First-principles data

C54 TiSi2(001)/3C-SiC(111) (Si-terminated) coincidence interface with Co at a substitutional Si site, most stable site, one solute atom per 0.59 nm², matched at 3:7 surface cells, rotated by 10.7°, SiC strained by 1.6% and 1%, with a the shortest axis and c the longest by DFT (r2SCAN) (remark: an idealized interface, with no sites tried inside the SiC) -> shortest Co-Si distance from the solute 2.28 Å, shortest Co-Ti distance from the solute 2.45 Å, Q_Bader(Co solute) -0.52 e, m_Hirshfeld of the Co solute 0.52 Bohr magnetons, Voronoi atomic volume of segregated Co 13.6 Å^3
Co on Mo sites at the (211) twin boundary in C11b MoSi2, most stable site, one solute atom per 0.85 nm² by DFT (r2SCAN) -> shortest Co-Si distance from the solute 2.40 Å, shortest Co-Mo distance from the solute 2.99 Å, Q_Bader(Co solute) -0.29 e, m_Hirshfeld of the Co solute 0.00 Bohr magnetons, Voronoi atomic volume of segregated Co 13.1 Å^3